Computed values

According to HSE, orthorhombic VNi2P3 (#26) has a theoretical band gap of 0.00 eV.

According to r²SCAN, trigonal GdSiBO5 (#144) has a theoretical band gap of 4.31 eV.

According to HSE, orthorhombic RbFeTiS3 (#63) has a theoretical band gap of 1.08 eV.

According to r²SCAN, hexagonal YCuIn (#194) has a theoretical band gap of 0.00 eV.

At the HSE level, orthorhombic Ba5AlRu2O11 (#62) shows a theoretical band gap of 1.98 eV.

According to HSE, trigonal Rb3Ag(SeO4)2 (#164) has a theoretical band gap of 4.26 eV.

According to HSE, Mg2BiN (R-3m) has a theoretical band gap of 0.00 eV.

At the HSE level, tetragonal ordered BaAg2Sn1.5Ge0.5 (#115) shows a theoretical band gap of 0.00 eV.